Simulation summary

Compound & Space group & Method & Largest lasting moment of a d shell in the paramagnet [μB] & Largest instantaneous moment of a d shell [μB] \\
\hline
Cs2H6NiPd & P-3m1 & PBEsol+DMFT & 0.032 & 0.973 \\